| Crystal | Space group | System | Functional | Remark | Valence band maximum below the vacuum level [eV] |
|---|---|---|---|---|---|
| (100) rocksalt CaO surface | - | - | r²SCAN | - | 4.25 |
| ZrV2O7 | Pa-3 | (100) surface | r²SCAN | - | 8.81 |
| (101̄2) trigonal Ag₂Mg₂CdTe₄ surface | P3̄m1, trigonal | - | r2SCAN+rVV10 | - | 5.24 |
| (102) monoclinic Hg₂MoO₄ surface | P2₁/c, monoclinic | - | r²SCAN | - | 6.69 |
| (010) monoclinic Ag₂Zn₂ThSiO₄(AsO₄)₂ surface | C2/c, monoclinic | - | r²SCAN | - | 5.86 |
| (001) monoclinic V₂Mo₂O₁₁ surface | C2/m, monoclinic | - | r2SCAN+U | - | 8.18 |
| (101) orthorhombic RuPo₂ surface | Pnnm, orthorhombic | - | r²SCAN | - | 4.45 |
| (112̄8) hexagonal Ca₃SbBO₃ surface | P6₃/mmc, hexagonal | - | r²SCAN | - | 3.67 |
| (100) tetragonal Tl₂In₄Ga₄Te₁₉ surface | P4̄, tetragonal | - | r²SCAN | - | 4.94 |
| KBeAlAs2 | I-4m2 | (001) surface | r2SCAN+rVV10 | - | 1.83 |
| (100) monoclinic CdZnSb₃As surface | P2₁/c, monoclinic | - | r²SCAN | - | 4.52 |
| (121) orthorhombic HoScS₃ surface | Pnma, orthorhombic | - | r²SCAN | 4f levels left out | 6.18 |